Calculated properties

When Sn on Hf's site next to a vacancy of O in monoclinic HfO2 (P21/c) (on the O site with 3 Hf neighbours at a mean 2.08 Å, net spin 0 μB at charge +2 and 1 μB at charge +1, in a metastable form at charge +1) is calculated with HSE06 + one-dimensional multiphonon theory (remark: one charge is never the lowest (negative U); near or past the s-wave limit, so it only shows fast capture; such values missed their lab check badly, and real capture can be far faster), the direct MPE electron capture cross section at 300 K (initial charge +2) is 2.4e-14 cm², the direct MPE electron capture cross section at 150 K (initial charge +2) is 1.9e-14 cm², the direct MPE electron capture cross section at 450 K (initial charge +2) is 3.5e-14 cm², the Cn (300 K, direct multiphonon capture, defect charge q = +2 before capture) is 2.2e-07 cm³/s and the local Arrhenius activation energy of the electron-capture cross-section σn at about 300 K, trap charge +2 before capture is 0.02 eV. When a Ga atom (bonded to 4 O; 3.85 Å from the defect) at an O vacancy (charge +2; the missing O was bonded to 2 Ga and 1 Zn; nearest metals Ga at 1.9 Å, Ga at 2.0 Å, Zn at 2.7 Å, Zn at 2.8 Å and Zn at 3.2 Å) in a-InGaZnO4 cooled at a rate of 3 × 10¹² K/s is calculated with DFT-r2SCAN (remark: such values missed their lab check; a learned potential made the glass), the ⁷¹Ga quadrupolar coupling constant C_Q is -17.1 MHz and the electric-field-gradient (EFG) asymmetry η is 0.52. When a substitutional Au atom in diamond (carbon) (using elemental reference phases for the atomic chemical potentials) is calculated with rev-vdW-DF2 with HSE06 band edges (remark: not converged with the cell's size; not checked against measurements), the E_form (EF at midgap) is 15.34 eV and the preferred defect charge q with the electron chemical potential at mid-gap is 0.00 e. We ran r2SCAN+rVV10 on H2 adsorbed on a full inhibitor layer of hexanethiol (bound by HexSH → C6H13* + S* + ½ H2; 2.6 per nm²) on clean Mo(110) (in-plane cell area 1.54 nm²) and found that its dipole moment change per cell upon adsorption (positive end outward = positive) is 0.01 e Å, its work-function shift on adsorption is -0.01 eV, its shift in the adsorption energy due to zero-point vibrations is 0.04 eV and its entropy change on adsorption (harmonic approximation, 250 °C, 1 bar) is -64 J/(mol K). When formation of cyclo[C(CHCH2)CH(O)CHCHCHCH]* and H* from cyclo[C(CH2CH2)CH(O)CHCHCHCH]* on the Ru(10-15) facet is calculated with RPBE//rev-vdW-DF2, the activation energy from the adsorbed reactant is 0.57 eV. We ran rev-vdW-DF2 on the SiCl adlayer on the Ni/Si-terminated NiSi(010) surface (b < a < c) (slab cell with a surface area of 1.16 nm²) (remark: not checked against measurements; lies above a mixture of thinner and denser layers in rev-vdW-DF2) and found that its Ē_f per adsorbate (θ = 3.5 nm⁻², zero of energy: SiH4(g), HCl(g), H2(g)) is -1.91 eV and its Ē_f per adsorbate (θ = 5.2 nm⁻², zero of energy: SiH4(g), HCl(g), H2(g)) is -1.92 eV. We ran RPBE//rev-vdW-DF2 on CHCCH(ads) on CoSi2(111) with Si termination and a precoverage of 16.1 Si/nm² (slab cell with a surface area of 1.12 nm²) (remark: the same calculation in rev-vdW-DF2 missed its lab check on clean surfaces) and found that its ΔE_form (ref. CH4(g) and H2(g)) is 5.24 eV and its change in adsorbate binding energy from the clean surface (positive = weakened, negative = strengthened) is 0.12 eV. We ran r2SCAN+rVV10 on trichloro(cyclopentadienyl)hafnium adsorbed on β-Si3N4(0001) with 6.0 OH and 6.0 NH per nm² (1.50 nm² cell) (remark: includes a surface proton's move; the slab has a lower form) and found that its shortest Hf–O distance between the molecule and the surface (Hf in the molecule, O in the surface) is 2.02 Å, its shortest Cl–H distance between the molecule and the surface (Cl in the molecule, H in the surface) is 2.02 Å, its max. Δd/d0 of the molecule's Hf-Cl bonds on adsorption is 10 % and its net charge of the adsorbed molecule by Bader charge analysis is -0.06 e. We ran DD-PBE0 on HSE06 geometries on C on O's site next to Sn on Si's site in α-quartz SiO2 (P3221) (charge -1, spin 1/2, about C1 symmetry, nucleus: Si with 3 O at 1.62 to 1.65 Å and 1 C at 1.78 Å, 1.78 Å from the atom with the most spin) (remark: the isotropic part lacks core polarization) and found that its isotropic part of the ²⁹Si hyperfine tensor is 44.7 MHz and its ²⁹Si dipolar hyperfine coupling T (A∥ = a_iso + 2T) is -2.66 MHz. When an aluminum vacancy point defect sitting on the 180° wall between polar domains, wall plane (10-10), in AlN with the wurtzite (B4) structure (zigzag IDB*, defect charge -3 e, 1 defect/185 Å² of domain wall, wall constrained to stay flat while moving) is calculated with LDA on r2SCAN+rVV10 geometries (remark: not checked against measurements; uncorrected for its images' field, which can attract the wall), the Ea for the wall step through the defect, easier direction is 3.899 eV, the activation energy for the domain wall to step through the defect (harder direction) is 4.917 eV, the overall activation energy for the domain wall to cross the defect, easier direction is 6.499 eV and the overall energy barrier for the domain wall to pass the defect, harder direction is 6.499 eV. When the acid ionization [NiCl2(H2O)4](aq) ⇌ H⁺(aq) + [NiCl2(OH)(H2O)3]⁻(aq) is calculated with r2SCAN-D4/SMD//B3LYP-D4 with 12 explicit outer waters (remark: the same calculation in ωB97M-V/SMD missed its lab check; the method's mean absolute error on like measurements is 2.6 log units), the acid ionization constant (pK_a) at 25 °C is 8.1. We ran PBE0-D3(BJ)//ωB97X-D3(BJ) on the HfCl4···B(OH)(OSiH3)2 reactant complex leading to Hf(OB(OSiH3)2)Cl3 and HCl in the gas phase (singlet; second reactant: a molecular model of boron's hydroxyl; surface modeled: silica) (remark: not checked against measurements) and found that its ΔH(298 K) relative to separated reactants is -57.5 kJ/mol. When hydrogen trapped by the silicon vacancy in titanium disilicide (Fddd) (H coordination: 1 Si + 2 Ti) is calculated with DFT-r2SCAN, the shortest H-Si interatomic distance is 1.87 Å, the shortest H-Ti interatomic distance is 1.88 Å and the d(H–V_Si) with the vacancy at the nearest ideal Si site is 1.22 Å. When interstitial Si in zinc blende SiGe (an ordered alloy, charge -1, spin 1/2, about C1 symmetry, nucleus: Si with 4 Si at 2.35 to 2.46 Å and 1 Ge at 2.53 Å, part of the defect, 2.53 Å from the atom with the most spin) is calculated with DD-PBE0 on HSE06 geometries (remark: the state is in doubt; probably depends on the cell's size; the isotropic part lacks core polarization), the isotropic part of the ²⁹Si hyperfine tensor is 18.4 MHz and the ²⁹Si dipolar hyperfine coupling T (A∥ = a_iso + 2T) is 0.57 MHz. When bis(diethylamino)silane adsorbed on clean Cu(111) (in-plane cell area 1.48 nm²) is calculated with transition-state theory on rev-vdW-DF2//r2SCAN+rVV10 (remark: this method missed its lab check on desorption), the activation energy for molecular desorption from the Arrhenius equation at 250 °C is 1.17 eV, the log10 of the rate coefficient for molecular desorption in s⁻¹ at 150 °C is 6.0, the log10 of the rate coefficient for molecular desorption in s⁻¹ at 250 °C is 8.7, the log10 of the rate coefficient for molecular desorption in s⁻¹ at 350 °C is 10.5 and the log10 of the rate coefficient for molecular desorption in s⁻¹ at 450 °C is 11.8. When MoO2Cl2 adsorbed on a full inhibitor layer of 1,2,4-triazole (bound by triazole → C2H2N3* + ½ H2; 5.6 per nm²), less one molecule per cell, on pristine (100) surface of TiN (in-plane cell area 1.78 nm²) is calculated with r2SCAN+rVV10, the shortest Cl–Ti distance between the molecule and the surface (Cl in the molecule, Ti in the surface) is 2.45 Å, the closest approach of the molecule's Mo to any inhibitor N atom is 2.17 Å, the shortest O–Ti distance between the molecule and the surface (O in the molecule, Ti in the surface) is 1.87 Å, the height of the precursor's Mo relative to the undisturbed layer's topmost non-H atom is -0.4 Å and the net charge of the adsorbed molecule by Bader charge analysis is -0.68 e. We ran B2GP-PLYP-D3(BJ)//ωB97X-D3(BJ) on ion-pair production in the gas phase (e + BO(OH) → OH⁺ + BO⁻ + e) (remark: not checked against measurements) and found that its reaction threshold energy from thermochemistry at 0 K is 16.57 eV. When a surface W atom (bonded to 10 W, and to 2 C of the adsorbate; 0.1 Å above the adsorbate-free surface's top heavy atom; one of 2 alike) beside the adsorbed product of the step RuCp2 → Ru(C5H5)* + C5H5* on clean W(110) (surface concentration Γ = 0.88 nm⁻²) is calculated with r2SCAN ΔSCF on r2SCAN+rVV10 geometries (remark: its lab check passed, but had no case like this; the product may have lower forms), the tungsten 4f7/2 electron binding energy below the Fermi level after calibration against a single experimental peak is 31.29 eV, the W 4f7/2 CLS relative to the substrate component is -0.10 eV, the initial-state term of ΔEB(W 4f7/2) relative to the substrate line is -0.02 eV and the final-state contribution to the W 4f7/2 core-level shift relative to the substrate peak is -0.08 eV. We ran DFT-r2SCAN on lithium and scandium co-doped zinc blende ZnO, 25 at.% Li and 25 at.% Sc on the cation sublattice (zero pressure, one Zn24Li12Sc12O48 SQS) (remark: not checked against measurements) and found that its a is 4.587 Å. When the loss of one H atom from adsorbed CH2CC to the Al/Sc-terminated Al3Sc(111) surface, leaving CHCC* and H* is calculated with RPBE//rev-vdW-DF2, the activation energy from the adsorbed reactant is 0.61 eV. We ran PBE0-D3(BJ)//ωB97X-D3(BJ) on the gas-phase dissociative ionization e⁻ + GeF → Ge⁺ + F + 2 e⁻ (remark: not checked against measurements) and found that its reaction threshold energy from thermochemistry at 0 K is 13.00 eV. When a free pair of neutral neon and iridium atoms (μ < 0 if Ir is δ−, lowest-energy electronic solution found) is calculated with scalar-relativistic r2SCAN, the dipole moment at a separation of 2 Å is -2.01 D, the dipole moment at a separation of 2.2 Å is -1.45 D, the dipole moment at a separation of 2.4 Å is -1.01 D, the dipole moment at a separation of 2.6 Å is -0.68 D and the dipole moment at a separation of 2.8 Å is -0.45 D. We ran r2SCAN+SOC + Boltzmann transport on half-Heusler MgAuSn (remark: the same calculation in r2SCAN missed its lab check) and found that its EMFP at 295 K (ρλ product / phonon-limited resistivity) is 14.9 nm and its current-weighted electron mean free path at 295 K is 15.6 nm. We ran LAK on r2SCAN geometries on an O atom (bonded to 1 In, 1 Ga and 2 Zn; 2.85 Å from the defect) at interstitial H (charge +1; as a hydroxyl; nearest metals Zn at 2.6 Å, Ga at 2.7 Å, Zn at 2.8 Å, Zn at 2.8 Å and In at 2.9 Å) in a-In–Ga–Zn–O with cation ratio In:Ga:Zn = 5:1:6 (remark: such values missed their lab check; a learned potential made the glass) and found that its oxygen-17 quadrupolar coupling C_Q is 2.08 MHz.